Calculated properties

TaNiPtCu in I-4m2 by DFT-r2SCAN → small-sphere absorption in water over the 400–700 nm range 9.2 μm²/μm³, small-sphere absorption in water over the 700–1350 nm range 4.0 μm²/μm³